First-principles data

We ran r2SCAN+rVV10 on H2O adsorbed on a full inhibitor layer of acetylacetone (enol) (bound by Hacac → C5H7O2* + ½ H2; 2.5 per nm²) on Ru (0001), bare (A = 1.57 nm² per cell) and found that its shortest distance from the molecule's O to the surface's Ru is 2.22 Å, its shortest distance from the molecule's H to the surface's O is 1.61 Å, its shortest distance from the molecule's O to the surface's H is 2.15 Å, its elongation of the molecule's most stretched O-H bond on adsorption is 4 % and its net Bader charge of the adsorbed molecule is 0.05 e.